DFT results

| Crystal | Space group | Case | Method | Result |
|---|---|---|---|---|
| Ni2AuAg | Fm-3m | fixed Ni2AuSn cell | DFT (r2SCAN) | lowest optical phonon at the zone centre (negative if imaginary) 118.9 cm⁻¹ |
| palladium dioxide | P6_3mc | biaxially strained by +1% in the (0001) plane | rev-vdW-DF2 | volume 11.6 Å³/atom |
| Lu2InGaN4 | Amm2 | - | optB88-vdW | hole mass (harmonic mean over directions) 1.169 m_e |
| KHgInBr6 | P312 | - | PET-OMat-S+D3(BJ) (machine-learned potential) | volume 34.1 Å³/atom |
| V2CoSi2 | Immm | - | DFT (PBEsol) | lowest optical phonon at the zone centre (negative if imaginary) 102.1 cm⁻¹ |
| BaSrLuAsO6 | F-43m | - | DFT (PBEsol) | static dielectric constant 25.1 |
| cubic zinc peroxide | - | biaxially strained by -4.5% in the (001) plane | DFT (r2SCAN) | lowest optical phonon at the zone centre (negative if imaginary) 106.5 cm⁻¹; mean electronic relative permittivity 3.789; long-wavelength refractive index (mean over directions) 1.946 |
| BaPbW2O6 | Fm-3m | - | RPA@r2SCAN | formation energy -2.07 eV/atom |